Simulation summary

| compound | space group | system | theory | remark | net spin magnetisation per cell [μ_B] | highest spin moment of any atom [μ_B] |
|---|---|---|---|---|---|---|
| tetragonal dizinc titanate | - | P_{O} center (next to 1 Ti and 3 Zn), 1 of 16 replaced | DFT-PBEsol | doubtful | 0.500 | 0.162 |
| HgCd₅SbSe₅ | R3 | near configuration | DFT (r2SCAN) | doubtful | 0.125 | 0.032 |
| LiFePO4 | Cmcm | Cu substituting for Fe, 1 in 4 | r2SCAN+rVV10 | - | 13 | 3.671 |
| ordered chalcopyrite zinc tin diphosphide | - | Mg_{Sn} center, 1 of 10 replaced | DFT (r2SCAN) | doubtful: the moment doesn't fit the electron count, so bands are partly filled on this k-mesh | 0.853 | 0.052 |